First-principles data

[r2SCAN meta-GGA] In-Ga-Zn oxide (amorphous, 1:2:1 metal atomic ratio), 10 non-hydroxyl O atoms (those within 4 Å of the defect) at interstitial H (charge +1; as a hydroxyl; nearest metals Zn at 2.4 Å, Ga at 2.5 Å, In at 2.7 Å, Zn at 2.8 Å and Zn at 2.9 Å) (remark: not checked against measurements; a learned potential made the glass; without the cell's charged background, about 0.2 eV higher per unit of positive charge): initial-state contribution to the mean oxygen 1s binding-energy shift from the same atoms in the absence of the defect = 0.18 eV
[r2SCAN+rVV10] cation-codoped polar orthorhombic ZrO2 containing Si (3.12% of cation sites) and Ti (3.12% of cation sites), no applied stress, random alloy modelled by one Zr30SiTiO64 SQS, single-domain, axis convention: 1 the longest axis, 3 parallel to P on the fluorite-referenced branch (remark: not checked against measurements; the polar phase is strongly distorted): C44 = 68 GPa, C55 = 45 GPa, C66 = 70 GPa
[r2SCAN+rVV10] clean 2×1-reconstructed Si0.5Ge0.5(001) surface, band of the rock of SiH3 bonded to Si (2 modes per cell) at the reacting site after the step Si2H6(g) → Si2H5* + H* (at the two atoms of one dimer (bare Si and bare Si)), computational cell 2.5 nm² in area (remark: the product may have lower forms): intensity-weighted mean harmonic frequency = 516 cm⁻¹, vibrational wavenumber in the harmonic approximation with hydrogen exchanged for deuterium = 409 cm⁻¹
[r2SCAN+rVV10] a-C:H with 36 at.% H (modeled as C96H54), reaction C=C + HCl → C(Cl)-CH of one molecule with one C=C bond, at one 1.34 Å bond picked for a low transition state, with the attacked C bonded to 3 C, and the double bond's other C to 1 H and 2 C at angles of 110° and 126° to the bond (remark: this method missed its lab check on reaction energies; the glass is a bond-switching model): product-state energy with the free molecule plus empty glass as the zero of energy (negative = more stable) = -0.59 eV
[r2SCAN meta-GGA] bixbyite In2O3 in Ia-3, interstitial O, charge -2, C3 symmetry, local vibrational mode: the 3rd highest of 3, 2-fold degenerate (remark: its lab check passed, but had no case like this; less sure, as it changed much in a smaller cell; may lie within the host's longitudinal optical band): wave number within the harmonic approximation = 640 cm⁻¹, harmonic LVM frequency with the defect's ¹⁶O replaced by ¹⁸O = 635 cm⁻¹
[r2SCAN meta-GGA] interstitial C near the polar-face SiO2/4H-SiC interfaces, model 3, 1.5 Å into the 4H-SiC from interface 1, the Si face, (0001), of 4H-SiC against SiO2, bonded to 2 C + 1 Si at charge +2, bonded to 1 C + 3 Si at charge -2, Fermi level at the VBM of 4H-SiC, against graphite (remark: one site in one model; not checked against measurements): formation energy of the +2 charge state = 3.55 eV, formation energy of the 0 charge state = 4.37 eV
[r2SCAN meta-GGA] interstitial V in amorphous Ru72B28, largest-void insertion with ionic relaxation, mean of the per-site values (remark: not checked against measurements; a learned potential made the glass): dissolution energy relative to bulk V = -0.64 eV, insertion energy at the transition state of the easiest hop, with respect to bulk V = 1.02 eV
[PBE0-D4//rev-vdW-DF2] solid Fe(C10H12O)(CO)3 (C10H12O has SMILES CC(=O)C=CC1=CCCC=C1), molecular crystal, space group P21/c, 4 formula units per primitive cell (remark: the same calculation in rev-vdW-DF2 missed its lab check on differences between like compounds; melting and decomposition are ignored; this method overstates metal-organics' vapor pressures, on average over tenfold): vapour pressure at 25 °C expressed as log₁₀(p/Pa) = 0.2, vapour pressure at 75 °C expressed as log₁₀(p/Pa) = 2.6, vapour pressure at 125 °C expressed as log₁₀(p/Pa) = 4.4, vapour pressure at 175 °C expressed as log₁₀(p/Pa) = 5.8, sublimation temperature at 1 Torr vapor pressure = 336 K
[rev-vdW-DF2] bare β-Mo2N-type tetragonal W2N(001), ordered monolayer of the thiol C10H5F17S (R-SH → RS* + ½ H2, R = 1H,1H,2H,2H-perfluorodecyl), 2-molecule cell, 3.64 molecules/nm²: n(gauche) for the tail bonds = 2 per cell, average number of bonds anchoring the adsorbate to the surface = 3 per molecule, average S–W bond length (molecule–surface) = 2.71 Å
[RPBE//rev-vdW-DF2] HCOO on EtCp-precovered Ir(111) (1.9 EtCp/nm²), slab area 1.61 × 10⁻¹⁴ cm² per cell (remark: the same calculation in rev-vdW-DF2 missed its lab check on clean surfaces): formation energy E_f with respect to gaseous H2O, CH4 and H2 = 2.09 eV
[r2SCAN meta-GGA] MgZnO2:Ga (Pmc2₁, No. 26) with Ga substituting for 3.12% of the Zn (6.6×10²⁰ cm⁻³), atomically ordered alloy, neutral dopants on a regular lattice, r2SCAN cell of the dopant-free crystal, SOC off (remark: not checked against measurements): energy shift of the top of the valence band on doping, with the cores of the host atoms lined up = -0.023 eV, unfolded spectral weight of the valence band maximum = 96 %, Ga character of the VBM = 0.0 %, dopant-induced CB edge shift (host-core reference) = -0.068 eV, Bloch spectral weight of the CB edge = 99 %, CBM weight on Ga = 2.2 %
[rev-vdW-DF2] β-Si3N4(0001) surface terminated with 6.0 NH2 and 6.0 NH per nm², band of the Si-C stretch of CH2 bonded to C and Si (2 modes per cell) at the reacting site after the step N-H* + Si(nPr)Cl3 → N-Si(nPr)Cl2* + HCl, computational cell 1.5 nm² in area (remark: not checked against measurements; the product may have lower forms): IR band intensity per simulation cell (electric field along the surface normal) = 3.5 km/mol
[PBEsol on rescaled r2SCAN geometries] additional O atom in a-Ru70Ta30, in one cell, at the most stable site, with nearby atoms Ta 2.02, Ta 2.07, Ta 2.09, Ru 2.27 Å away, without zero-point energy (remark: not checked against measurements; the glass itself settled at a site, which makes this unsure; a most stable site has a host atom moved to another place, and a lower one may have been missed; a learned potential made the glass): solution energy E_sol at the lowest-energy site (per atom, referenced to triplet O2 gas) = -2.51 eV
[harmonic transition-state theory on RPBE//rev-vdW-DF2] Ta(NH2)I4* → TaI4* + NH2* on TaN(10-11) (ε phase, N-term.) (remark: the barrier may be far too high, as the path may not begin at the reactant's lowest pose; only an estimate, as no saddle converged): log10 kf(200 °C) in s⁻¹ = 2.2, log10 kf(300 °C) in s⁻¹ = 4.1, log10 kf(400 °C) in s⁻¹ = 5.5, log10 of the reverse rate constant in s⁻¹ at 300 °C, per site at unit coverages = -1.1
[rev-vdW-DF2] the reaction CHCHNH2* → CHCHNH* + H* on Al-terminated NiAl(100) (remark: not checked against measurements): reaction energy for separately adsorbed reactants and products = -0.39 eV
[LAK on r2SCAN geometries] amorphous InGaZnO4 quenched at 3 K/ps, O atom (bonded to 3 In and 1 Zn; 3.50 Å from the defect) at an O vacancy holding one H (charge -1; as H on metal; the missing O was bonded to 1 In, 1 Ga and 1 Zn; nearest metals Ga at 1.6 Å, In at 1.9 Å, Zn at 1.9 Å, Ga at 3.2 Å and In at 3.5 Å) (remark: such values missed their lab check; a learned potential made the glass; metals trap two of the electrons, and in HSE06 such forms are almost never as stable as charge +1; includes a lasting rearrangement of the glass; the sign means little, as η is near 1): ¹⁷O quadrupole coupling C_Q (eQV_zz/h) = 2.10 MHz
[DFT-LDA] polar orthorhombic HfO2 with Ti substituting for 6.25% of the cations, (111)-oriented film at -2% epitaxial strain, biaxial, one Hf30Ti2O64 special quasirandom structure, uniform switching in which polar layers become spacers and vice versa (remark: not checked against measurements): polarisation switching barrier = 65.4 meV per formula unit, relative energy of the reversed state (initial state = 0, dopants not redistributed) = 0.0 meV per formula unit, spontaneous polarisation along c, taken as half the switched charge = 62.1 μC/cm²
[RPBE] Ta substituting for Rh at the Σ3 (111)[1-10] symmetric tilt grain boundary in CsCl-type RhAl, one solute atom per 0.61 nm² (remark: not checked against measurements): segregation energy at the most stable site, relative to a substitutional site in bulk RhAl (negative = favorable segregation) = -1.61 eV
[r2SCAN meta-GGA] amorphous Ga-Zn oxide (Ga:Zn = 1:2), O atom (bonded to 2 Ga and 1 Zn; 3.20 Å from the defect) at an O vacancy with one H 2.8 Å away (charge -1; as H on metal; the missing O was bonded to 3 Ga; the metals nearest to the vacant site are Ga at 1.5 Å, Ga at 1.6 Å, Ga at 2.5 Å, Zn at 3.3 Å and Zn at 3.7 Å) (remark: not checked against measurements; a learned potential made the glass; metals trap two of the electrons, and in HSE06 such forms are almost never as stable as charge +1; without the cell's charged background, about 0.2 eV higher per unit of positive charge; with the core hole its sign may differ): initial-state O 1s core-level binding energy shift relative to the O average in the defect-free film = -0.11 eV, defect-induced initial-state shift in the O 1s binding energy of the same atom = -0.64 eV
[r2SCAN meta-GGA] B1 MgO, Ga_{Mg}-N_{O} complex, ground-state structure at each charge state q (remark: the supercell may bias an open shell's anisotropy; not checked against measurements): lowest eigenvalue of the elastic dipole tensor in charge state +1, with the Fermi level at the VBM (positive for lattice expansion) = -0.4 eV, middle of the three eigenvalues of the elastic dipole P, charge state q = +1, Fermi level pinned at the VBM, P > 0 for expansion = 1.4 eV, largest principal elastic dipole component, q = +1, Fermi level referenced to and set at the VBM (positive sign for lattice dilation) = 6.2 eV
[optB86b-vdW on r2SCAN geometries] Ta5N6 in P63/mcm, Re migration by the interstitial mechanism (remark: not checked against measurements; a lower path may be missing; may be a little too low, as the path may rely on the cell's periodic images): migration barrier within the (001) plane = 3.73 eV, upper-bound activation energy for migration in three dimensions = 5.37 eV, solution energy at the highest saddle point, relative to bulk Re = 7.90 eV
[PBEsol ΔSCF on r2SCAN+rVV10 geometries] bixbyite-phase Y2O3(111) after hydroxylation, with 3.1 OH/nm² in bridging positions, C atom (in C5H7O2; bonded to 3 H and C; one of 2 alike) of reacted acetylacetone (enol) (split into C5H7O2 (on Y) and H (on O)), coverage = 0.52/nm2 (remark: not checked against measurements; other products may be lower): core-level C 1s binding-energy shift relative to C bonded to 3 H and C in gaseous Hacac, a mean over 2 such atoms = -1.56 eV
[r2SCAN meta-GGA] a-InGaO (In:Ga = 1:1), Ga atom (bonded to 5 O; 3.59 Å from the defect) at an O vacancy (charge 0; the missing O was bonded to 2 In and 2 Ga; nearest metals Ga at 1.3 Å, In at 1.9 Å, In at 2.2 Å, Ga at 2.6 Å and Ga at 3.6 Å) (remark: such values missed their lab check; a learned potential made the glass): ⁷¹Ga NMR quadrupolar coupling parameter C_Q = -20.4 MHz, quadrupolar asymmetry = 0.81
[HSE06 hybrid DFT] wurtzite GaN in #186, Al_{Ga}-F_{i} complex, charge 0, spin 1/2, about Cs symmetry, nucleus: N with 3 Ga at 1.88 to 1.94 Å and 1 F at 2.10 Å, with the most spin (remark: this charge is never the stable one): ¹⁴N HFC principal value Aii (lowest in magnitude) = -6.55 MHz, ¹⁴N A-tensor eigenvalue of intermediate magnitude = -6.72 MHz, principal ¹⁴N hyperfine coupling constant of largest magnitude = 111 MHz, core-polarization contribution to the ¹⁴N isotropic hyperfine coupling constant = -40.2 MHz
[TASK on r2SCAN geometries] InAlP2 (P-4m2) with Cd on 12.5% of the In sites (1.4×10²¹ cm⁻³), ordered alloy, periodic array of neutral dopants, at the undoped r2SCAN lattice, no spin-orbit coupling (remark: the same calculation in HSE06 missed its lab check; the band edge that is followed isn't the host's outermost in this method): calculated change in the gap between the host-like VBM and CBM on doping = -0.046 eV
[r2SCAN on r2SCAN+rVV10 geometries] hydroxylated (001) face of anatase-phase TiO2 bearing 4.7 terminal OH groups per square nanometer, Cl atom (bonded to Si, and to Ti of the surface; accepting an H bond from O; one of 2 alike) of intact adsorbed Si(nPr)Cl3, coverage = 0.78/nm2 (remark: the real surface's full reconstruction is left out): initial-state Bader charge of Cl (no core hole) = -0.70 e, Bader charge on Cl in the core-hole state, including the charge of the hole = 0.00 e, screening electrons gained by the adsorbate with the core hole (Bader count, which overstates charge transfer) = 0.21, difference between the highest and lowest initial-state Cl 2p3/2 shifts of like atoms = 0.14 eV
[DD-r2SCAN] cubic BAs in F-43m, vanadium (V, which isn't a vacancy) on B's site, net spin 2 μB at charge 0 and 3 μB at charge -1, in a metastable form at charge -1 (remark: such barriers missed their lab check, and real ones can be far lower): activation barrier for capture of an electron at charge 0, Marcus model = 0.00 eV, Marcus barrier for hole capture in charge state -1 = 2.30 eV
[binary-encounter-Bethe (BEB) theory on G0W0 levels//ωB97X-D3(BJ)] gaseous YH(OMe)2, name: hydridodimethoxoyttrium (remark: not checked against measurements): peak total electron-impact ionisation cross-section = 15.3 Å², peak position of the electron-impact ionization cross section = 76 eV
[r2SCAN meta-GGA] Sc replacing Al in the Mo(110) / a-Al2O3 / Mo(110) stack with 6.2 O atoms per nm² in excess, interface 1, 2.4 Å from the electrode's outermost plane, site with 5 O neighbours, 8.9×10¹³ per cm² (remark: one site in one model): change in the electrode's Bader electron count caused by the defect = 0.02, Sc–O bond length, the shortest bond of the Sc atom = 2.000 Å, qB(Sc), the net Bader charge = 2.02 e
[rev-vdW-DF2] SiH2Cl2* → SiH2Cl* + Cl* elementary reaction on Si-terminated IrSi ((011) facet, axes b < a < c) with an F precoverage of 5.1 per nm², slab area 1.57 × 10⁻¹⁴ cm² per cell (remark: this method missed its lab check on clean surfaces' barriers; it may split as it lands; only an estimate, as no saddle converged): energy barrier for the surface reaction from the adsorbed initial state = 0.72 eV
[r2SCAN meta-GGA] an O vacancy near the interface of amorphous SiO2 on β-Ga2O3(-201), 3.1 Å into the amorphous SiO2 from interface 2, at a site bonded to 2 Si, Fermi level at the VBM of β-Ga2O3, against O2 molecules (remark: one site in one model; not converged with the cell's size; not checked against measurements): formation energy of the +1 charge state = 4.40 eV
[G0W0@ωB97X-D3(BJ)//ωB97X-D3(BJ)] gaseous IrOCl2, name: dichlorooxoiridium (remark: not checked against measurements): vertical ionization energy from occupied level 13 (counted from the HOMO, degenerate levels as one) = 16.0 eV, vertical ionization energy from occupied level 14 (counted from the HOMO, degenerate levels as one) = 16.2 eV, vertical ionization energy from occupied level 15 (counted from the HOMO, degenerate levels as one) = 16.5 eV, vertical ionization energy from occupied level 16 (counted from the HOMO, degenerate levels as one) = 25.7 eV, vertical ionization energy from occupied level 17 (counted from the HOMO, degenerate levels as one) = 30.1 eV, vertical ionization energy from occupied level 18 (counted from the HOMO, degenerate levels as one) = 31.0 eV